With DFT (PBEsol), we obtain for tetragonal V₇Ni (#139) a lowest optical phonon frequency at Γ (imaginary shown as negative) of 162.1 cm⁻¹.
Calculations on rhombohedral KGdSSe (#160) with MACE-MPA-0 (machine-learned potential) yield a lowest optical phonon frequency at Γ (imaginary shown as negative) of 89.16 cm⁻¹.